Simulation summary

[PBEsol] FGaS, substitutional Sn impurity at the Ga site (Sn_Ga) in a sheet, 1 in 12 (remark: doubtful): VBM depth below vacuum = 6.3 eV